Calculated properties

Q: What does PBEsol give for MnCo4Ga3 in Pmmm ((100)-plane biaxial strain: +1.6%)?
A: The density of states within about 0.2 eV of the Fermi energy is 0.540 states/eV per atom, the spin polarisation near the Fermi level is 45.40 %, the highest spin moment of any atom is 2.815 Bohr magnetons and the average in-plane stress (tensile positive) is 3.192 GPa.

Task: estimate the PBEsol+DMFT result for Ti2WB2 in P4/mbm.
Answer: calculated band gap Eg 0.00 eV

Q: What does PBEsol give for Sc2Ni4AlSi3 in P-4m2 (+2.25% shear strain between [110] and [001])?
A: The density of states within about 0.2 eV of the Fermi energy is 0.574 states/eV per atom, the total energy per atom referenced to zero strain is 1.478 meV atom⁻¹ and the τ_shear is 1.514 GPa.

Q: What does PET-OMat-S (machine-learned potential) give for NaRhS2 in P-3m1?
A: The average volume per atom is 18.2 Å³ per atom.